DFT results

According to r2SCAN+rVV10, an individual Nb adatom at the Ir(111) B-step with triangular microfacets (remark: the program warned about an electronic state) has an energy change for attachment to the step from the lower terrace, relative to the terrace site of -0.988 eV.

At the GGA-PBEsol level, a single Cr adatom at a B step (with a triangular microfacet) of Au(111) shows an energy change for attachment to the step from the lower terrace, relative to the terrace site of -0.770 eV.

According to RPBE, an individual Sb adatom at the Hf(0001) B-step with triangular microfacets has an energy change for attachment to the step from the lower terrace, relative to the terrace site of -0.605 eV.

According to RPBE, a single Pd adatom at a densely packed step edge of Ta(110) has an energy change for attachment to the step from the lower terrace, relative to the terrace site of -0.278 eV.

At the RPBE level, a single Ir adatom at a densely packed step edge of Nb(110) (remark: the adatom is metastable, as it's lower once it enters or rearranges the surface; the slab's magnetism may be an artefact) shows an energy change for attachment to the step from the lower terrace, relative to the terrace site of -0.549 eV.